Simulation summary

When stannite Cu2ZnGeSe4 (I-42m) is calculated with r2SCAN, the crystallographic density Dx is 5.54 g/cm³, the energy relative to competing phases is 8 meV per atom and the atomization energy per atom is 3.34 eV/atom. Experiment gives it a density of 5.549 g/cm³ (stannite, 300 K, X-ray).
We ran r2SCAN+U on MnSc2O4 (Fd-3m) and found that its crystallographic density Dx is 4.01 g/cm³ and its energy relative to competing phases is 0 meV per atom.
When Ba18Sr35ZnO54 (P1) is calculated with r2SCAN, the crystallographic density Dx is 5.40 g/cm³, the energy relative to competing phases is 36 meV per atom and the atomization energy per atom is 5.20 eV/atom.
When Zn7IrO4(O2)6 (P1) is calculated with r2SCAN, the crystallographic density Dx is 6.36 g/cm³ and the atomization energy per atom is 3.43 eV/atom.
When Ti6Ga2C (P-3m1) is calculated with r2SCAN, the crystallographic density Dx is 5.37 g/cm³, the energy relative to competing phases is 44 meV per atom, the atomization energy per atom is 5.13 eV/atom and the DOS at the Fermi level is 0.75 per eV per atom.
When BaAg2GeS4 (I222) (no spin) is calculated with r2SCAN+rVV10, the crystallographic density Dx is 4.93 g/cm³ and the atomization energy per atom is 4.04 eV/atom. In experiments on BaAg2GeS4 (tetragonal, I-42m), the density is 4.898 g/cm³ (calculated from X-ray cell).
When HoMoC2 (Pnma) is calculated with r2SCAN, the crystallographic density Dx is 9.23 g/cm³, the energy relative to competing phases is 21 meV per atom and the DOS at the Fermi level is 0.34 per eV per atom.
We ran r2SCAN on La7TmNb24O72 (Cm) (no spin) and found that its crystallographic density Dx is 5.18 g/cm³.
We ran r2SCAN on La24ZrTi11O60 (Pm) and found that its crystallographic density Dx is 5.45 g/cm³, its energy relative to competing phases is 3 meV per atom and its atomization energy per atom is 7.04 eV/atom.
When YRu2Si2 (I4/mmm) is calculated with r2SCAN, the crystallographic density Dx is 6.97 g/cm³, the energy relative to competing phases is -171 meV per atom, the atomization energy per atom is 6.18 eV/atom and the DOS at the Fermi level is 0.42 per eV per atom.
We ran r2SCAN on RhPt7 (Fm-3m) and found that its crystallographic density Dx is 20.11 g/cm³, its energy relative to competing phases is 10 meV per atom, its atomization energy per atom is 5.63 eV/atom and its DOS at the Fermi level is 1.37 per eV per atom.
We ran r2SCAN+rVV10 on ScNiSi (Pnma) and found that its crystallographic density Dx is 4.99 g/cm³, its energy relative to competing phases is -45 meV per atom, its atomization energy per atom is 5.57 eV/atom and its DOS at the Fermi level is 0.43 per eV per atom.
We ran LDA on Nb3Te2 (I4/mmm) and found that its crystallographic density Dx is 8.27 g/cm³, its energy relative to competing phases is 17 meV per atom and its DOS at the Fermi level is 0.51 per eV per atom.
We ran r2SCAN on BaB4Se7 (Pmn2_1) and found that its crystallographic density Dx is 5.10 g/cm³, its energy relative to competing phases is 21 meV per atom and its atomization energy per atom is 4.28 eV/atom.
We ran r2SCAN+rVV10 on ordered ZnSe0.25S0.75 (P-43m) and found that its crystallographic density Dx is 4.51 g/cm³, its energy relative to competing phases is 8 meV per atom and its atomization energy per atom is 3.25 eV/atom.
When Ca8Zn4Ge5Si3O28 (P1) is calculated with r2SCAN+rVV10, the crystallographic density Dx is 4.05 g/cm³, the energy relative to competing phases is 8 meV per atom and the atomization energy per atom is 5.56 eV/atom.